Calculations on single Nb atom on freestanding 1T-TiS2 monolayer with two S vacancies at nearest sites on opposite faces (at the minimum-energy position) with r²SCAN+rVV10 (remark: the spin state depends on the k-mesh) yield a Hirshfeld moment of Nb of 0.46 μB and a net spin moment of 3 μB.